DFT results

RPBE gives Ru self-diffusion along the coincidence interface of Ru(0001) with Al-terminated α-Al2O3(0001) (matched at 3:1 surface cells, rotated by 30°, Al2O3 strained by -1.6% and -1.6%) (remark: the same calculation in r2SCAN missed its lab check; an idealized interface; not relaxed in its magnetic state; the cell's two interfaces act on each other across the thin layer) an energy of formation of a Ru vacancy of 1.06 eV.